First-principles data

- elemental silicon, Crᵢ-Ga_Si, charge +1, spin 2, about Cs symmetry, nucleus: Si with 3 Si at 2.35 to 2.38 Å, 1 Ga at 2.53 Å and 1 Cr at 2.66 Å, 2.66 Å from the atom with the most spin, mean of 2 alike: HSE06 (remark: the isotropic part lacks core polarization) isotropic HFCC of ²⁹Si 8.19 MHz, ²⁹Si dipolar hyperfine coupling T (A∥ = a_iso + 2T) 2.30 MHz
- zinc blende SiGe, Au_Si, an ordered alloy, charge +1, spin 1, about C1 symmetry, nucleus: Si with 4 Ge at 2.38 to 2.40 Å, 3.99 Å from the atom with the most spin: r²SCAN on HSE06 geometries (remark: the ground state is unsure; the isotropic part lacks core polarization) isotropic HFCC of ²⁹Si -7.17 MHz, ²⁹Si dipolar hyperfine coupling T (A∥ = a_iso + 2T) -2.20 MHz
- 4H-SiC [P63mc], Ga on Si's site next to interstitial O, 4H polytype, charge 0, spin 1/2, on the quasi-cubic site of Si, about Cs symmetry, nucleus: Si with 4 C at 1.81 to 1.88 Å, 1.81 Å from the atom with the most spin, mean of 2 alike: DD-PBE0 on HSE06 geometries (remark: the isotropic part lacks core polarization) isotropic HFCC of ²⁹Si 29.6 MHz, ²⁹Si dipolar hyperfine coupling T (A∥ = a_iso + 2T) 0.75 MHz
- alpha-quartz SiO2 [P3221], Al on Si's site next to Zr on Si's site, charge 0, spin 1/2, about C1 symmetry, nucleus: Si with 4 O at 1.60 to 1.62 Å, 3.46 Å from the atom with the most spin: DD-PBE0 on HSE06 geometries (remark: HSE06, which gave the structure, may spread the hole too far; the isotropic part lacks core polarization) isotropic HFCC of ²⁹Si 7.84 MHz, ²⁹Si dipolar hyperfine coupling T (A∥ = a_iso + 2T) -0.58 MHz
- zircon-type hafnium(IV) silicate, Hᵢ-Al_Si, charge +1, spin 1/2, about C1 symmetry, nucleus: Si with 4 O at 1.62 to 1.63 Å, 3.43 Å from the atom with the most spin: PBEsol on HSE06 geometries (remark: the isotropic part lacks core polarization) isotropic HFCC of ²⁹Si 3.07 MHz, ²⁹Si dipolar hyperfine coupling T (A∥ = a_iso + 2T) -0.20 MHz
- beta-trisilicon tetranitride, Si_N-C_N, charge +1, spin 1/2, on the N site with 3 Si at a mean 1.73 Å and the N site with 3 Si at a mean 1.73 Å, about C1 symmetry, nucleus: Si with 3 N at 1.71 to 1.72 Å and 1 Si at 2.21 Å, 2.21 Å from the atom with the most spin: PBEsol on HSE06 geometries (remark: this charge is never the stable one; the isotropic part lacks core polarization) isotropic HFCC of ²⁹Si -16.5 MHz, ²⁹Si dipolar hyperfine coupling T (A∥ = a_iso + 2T) -4.12 MHz
- diamond-cubic Ge [Fd-3m], S on Ge's site next to Si on Ge's site, at the measured lattice, charge +1, spin 1/2, about Cs symmetry, nucleus: Si with 1 S at 2.26 Å and 3 Ge at 2.39 to 2.43 Å, part of the defect, 4.2 Å from the atom with the most spin: PBEsol on HSE06 geometries (remark: the isotropic part lacks core polarization) isotropic HFCC of ²⁹Si -6.54 MHz, ²⁹Si dipolar hyperfine coupling T (A∥ = a_iso + 2T) -3.55 MHz
- rutile germanium oxide [No. 136], V_O-Si_Ge, charge +1, spin 1/2, about C2v symmetry, nucleus: Si with 5 O at 1.67 to 1.76 Å, part of the defect, 3.76 Å from the atom with the most spin: PBEsol on HSE06 geometries (remark: this charge is never the stable one; the isotropic part lacks core polarization) isotropic HFCC of ²⁹Si -8.07 MHz, ²⁹Si dipolar hyperfine coupling T (A∥ = a_iso + 2T) -1.04 MHz
- sinoite (disilicon dinitride oxide), Mn_Si, charge -1, spin 2, about C1 symmetry, nucleus: Si with 1 O at 1.62 Å and 3 N at 1.68 to 1.74 Å, 3.01 Å from the atom with the most spin: PBEsol on HSE06 geometries (remark: the isotropic part lacks core polarization) isotropic HFCC of ²⁹Si -8.92 MHz, ²⁹Si dipolar hyperfine coupling T (A∥ = a_iso + 2T) -0.74 MHz